First-principles data

ordered LiTa0.5Nb0.5O3 (R3), W_Nb, 1 in every 4 substituted | DFT-PBEsol | lattice parameter a: 5.144 Å | lattice parameter c: 13.76 Å | doped-site bond distance d_avg, averaged over the 6 nearest neighbours: 1.944 Å | lattice volume change on a per-atom basis: -0.045 %
Ru4Ge3Si (R3), Co substituting for Ru (next to 6 Ge, 6 Ru and 1 Si), 1 in 16 | DFT-r2SCAN | lattice parameter a: 6.821 Å | lattice parameter c: 8.285 Å | doped-site bond distance d_avg, averaged over the 13 nearest neighbours: 2.730 Å | lattice volume change on a per-atom basis: -0.728 %
NiFeBeSi (F-43m) | DFT-PBEsol | lattice parameter a: 5.348 Å
1T-rhodium ditelluride (P-3m1), P_Te, 1 in every 18 substituted | PBE+D3(BJ) | lattice parameter a: 3.900 Å | lattice parameter c: 5.272 Å | doped-site bond distance d_avg, averaged over the 3 nearest neighbours: 2.291 Å | lattice volume change on a per-atom basis: -0.694 %
HfO2, (010) film, about 8 Å thick | DFT-PBEsol | lattice parameter a: 5.078 Å | lattice parameter b: 5.246 Å | ⟨dNN⟩: 2.001 Å | vertical distance between the top and bottom atoms: 6.719 Å
corundum-type Ti2O3 (R-3c) | DFT-PBE | lattice parameter a: 5.104 Å | lattice parameter c: 14.02 Å | density: 4.525 g/cm3 | ⟨dNN⟩: 2.022 Å | shortest nearest-neighbor distance: 2.022 Å [observed: a = 5.149, c = 13.642 Å (corundum, 298 K), density 4.6 g/cm³ (hexagonal, theoretical density)]
D019 YAl3 (P63/mmc), Sn substituting for Al, 1 in 18 | DFT-PBEsol | lattice parameter a: 6.257 Å | lattice parameter c: 4.600 Å | doped-site bond distance d_avg, averaged over the 12 nearest neighbours: 3.046 Å | lattice volume change on a per-atom basis: 1.418 %
TaNb3, (110) film, about 12 Å thick | DFT-PBEsol | lattice parameter a: 4.629 Å | lattice parameter b: 6.547 Å | ⟨dNN⟩: 2.768 Å | vertical distance between the top and bottom atoms: 9.076 Å
EuPbS2 (R-3m) | DFT-PBE | lattice parameter a: 4.214 Å | lattice parameter c: 20.67 Å
ordered Mg0.4Zn0.6O (Imm2), N_O (site 3 of 3), 10% N doping | DFT-PBE | lattice parameter a: 3.278 Å | lattice parameter b: 16.23 Å | lattice parameter c: 4.646 Å | doped-site bond distance d_avg, averaged over the 4 nearest neighbours: 2.013 Å | lattice volume change on a per-atom basis: 0.793 %
lithium bisulfide (LiHS) (Ama2), Zn_Li, 1 in every 16 substituted | DFT-PBEsol | lattice parameter a: 6.131 Å | lattice parameter b: 5.433 Å | lattice parameter c: 5.397 Å | doped-site bond distance d_avg, averaged over the 4 nearest neighbours: 2.344 Å | lattice volume change on a per-atom basis: -1.508 %
VTaC (P3m1), B_C, 1 in every 9 substituted | DFT-PBE | lattice parameter a: 3.031 Å | lattice parameter c: 4.754 Å | doped-site bond distance d_avg, averaged over the 6 nearest neighbours: 2.159 Å | lattice volume change on a per-atom basis: 0.598 %